First-principles data

Formula  Symmetry  Method  B0 [GPa]
Ca2CdO5Sr2  Cm, No. 8  SevenNet-l3i5 (machine-learned potential)  93
cadmium metaniobate (CdNb2O6)  C2/m, No. 12  r2SCAN meta-GGA  116
Sc2Sb2Se3Te3  Cm  PET-OMAD-S+D3(BJ) (machine-learned potential)  50
Cd4S2SeTe  Cm, No. 8  Stillinger-Weber (force field)  54
AlNi4  I4/m, No. 87  EAM (force field)  172
InMg2Ru  P63/mmc, No. 194  DFT (PBEsol)  86
F3Li2NaO3W  R3, No. 146  PET-MAD-S 1.6 (machine-learned potential)  57
Ni4Si4Ti2Zr  Immm, No. 71  HSE06 hybrid DFT  189
IrPdSi2  Pmc21, No. 26  MACE-MPA-0 (machine-learned potential)  170
CaCu2Al  R3m  DFT (PBEsol)  59
MgFe6P4  P-6m2  SevenNet-0 (machine-learned potential)  139
AsP3  R3, No. 146  PET-OMat-S (machine-learned potential)  38
Mo2Ru3Ni  P-6m2  MACE-MPA-0 (machine-learned potential)  257
Au3La3Mg2Sn  Amm2, No. 38  DFT (PBEsol)  71
BiCu2O3  P21/c, No. 14  SevenNet-0 (machine-learned potential)  110
GeO12Si3Zn4  P-1, No. 2  MACE-MPA-0 (machine-learned potential)  220